First-principles data

crystal; system; theory; remark; dNN of Cl [Å]; number of nearest neighbors of Cl
an extra Cl atom in amorphous Ta75Si25; mean over cells, at the highest saddle of the easiest endless path; r²SCAN; a learned potential made the glass; 2.33; 5